Calculated properties

* rhombohedral Ag$_4$SrP$_2$ (space group No. 166): DFT (r2SCAN) absorption cross section per unit volume of a small sphere in water from 400 to 700 nm 12 μm²/μm³, absorption cross section per unit volume of a small sphere in water from 700 to 1350 nm 1.6 μm²/μm³
* orthorhombic TbPS (space group No. 62): DFT (r2SCAN) E$_f$ -1.83 eV per atom
* orthorhombic TlKAsSe$_3$ (space group No. 59): r²SCAN+rVV10 mean net atomic charge of K from Bader analysis 0.82 e, mean net atomic charge of Tl from Bader analysis 0.57 e, mean net atomic charge of As from Bader analysis 0.53 e, mean net atomic charge of Se from Bader analysis -0.64 e
* MnO3W (space group R-3): r²SCAN+U nearest-neighbour bond length d(W–O) 2.05 angstrom, nearest-neighbour bond length d(Mn–O) 2.08 angstrom